| Formula | Space group | Case | Theory | out-of-plane strain normal to (11-20) [%] |
|---|---|---|---|---|
| hexagonal IrCu11 | P-62m, No. 189 | -1.5% (11-20) biaxial strain | r²SCAN | 1.677 |
| NbAu2 | P6/mmm | -4.5% biaxial strain in the (11-20) plane | r²SCAN | 3.573 |
| trigonal K2BaMnV2O8 | P-3m1, No. 164 | -2% (11-20) biaxial strain | r²SCAN | 1.442 |
| 2H-zinc sulphide | - | +3% (11-20) biaxial strain | GGA-PBEsol | -2.239 |
| MAX-phase Ti2GaC | - | -1.5% (11-20) biaxial strain | r²SCAN | 0.708 |
| hexagonal RuAl3 | P6_3/mmc, No. 194 | -1% (11-20) biaxial strain | r²SCAN | 0.615 |
| hexagonal AuNiSn | P-62m, No. 189 | +1.6% (11-20) biaxial strain | r²SCAN | -2.460 |
| trigonal Ta2TiSi3C6 | P3m1, No. 156 | +3% (11-20) biaxial strain | r²SCAN | -1.518 |
| wurtzite zinc telluride | - | -1.5% (11-20) biaxial strain | HSE | 1.175 |
| HfTiBr6 | P-31m | +4.5% biaxial strain in the (11-20) plane | r2SCAN+D3(BJ) | -1.458 |
| hexagonal WC | P-6m2 | -0.75% biaxial strain in the (11-20) plane | r²SCAN | 0.473 |
| trigonal BeCd5Te6 | P3m1, No. 156 | +1.2% (11-20) biaxial strain | r²SCAN | -1.215 |
| Cd7BeS6Se2 | P3m1 | -1% biaxial strain in the (11-20) plane | HSE | 1.168 |
| Pb5CdSe3Te3 | P3m1 | -3% biaxial strain in the (11-20) plane | HSE | 3.412 |
| TaNbN2 | P-3m1 | +0.75% biaxial strain in the (11-20) plane | r²SCAN | -0.623 |
| rhombohedral KClF6 | R-3m, No. 166 | -0.8% (11-20) biaxial strain | HSE | 0.628 |
| 2H delafossite silver aluminum oxide | - | -1.2% (11-20) biaxial strain | HSE | 0.647 |
| CeAuGe | P63mc | -1.6% biaxial strain in the (11-20) plane | GGA-PBEsol | 1.367 |
| BaRh3Sn2 | P6/mmm | -3% biaxial strain in the (11-20) plane | r²SCAN | 2.881 |
| hexagonal Sc3C2Ge | P6_3/mmc, No. 194 | -0.75% (11-20) biaxial strain | GGA-PBEsol | 0.809 |
| delafossite ScCuO2 | R-3m, No. 166 | +4.5% (11-20) biaxial strain | HSE | -2.733 |
| rhombohedral Pd2Co3Ni2 | R3m, No. 160 | -1% (11-20) biaxial strain | GGA-PBEsol | 0.792 |
| LiNbO3-type zinc metastannate | - | +0.75% (11-20) biaxial strain | HSE | -0.622 |
| Sc4C2SbAs | P-6m2 | -1% biaxial strain in the (11-20) plane | r²SCAN | 0.997 |
| InAlAs2 | P3m1 | -3% biaxial strain in the (11-20) plane | HSE | 2.362 |
| MoP | P-6m2 | -1% biaxial strain in the (11-20) plane | r²SCAN | 0.794 |
| rhombohedral PdAu | R-3m, No. 166 | +3% (11-20) biaxial strain | r²SCAN | -2.753 |
| trigonal GaAl3N2P2 | P3m1, No. 156 | +0.75% (11-20) biaxial strain | r²SCAN | -0.484 |
| hexagonal Y2NiGe3 | P6/mmm, No. 191 | -3% (11-20) biaxial strain | r²SCAN | 1.685 |
| rhombohedral Ti2NbCo6Ni3 | R3m, No. 160 | +1% (11-20) biaxial strain | r²SCAN | -0.726 |
| Ti2AlN MAX phase | - | -1.5% (11-20) biaxial strain | r²SCAN | 0.798 |
| trigonal Mg2Hg6S5Se3 | P3m1, No. 156 | +1.2% (11-20) biaxial strain | r²SCAN | -1.374 |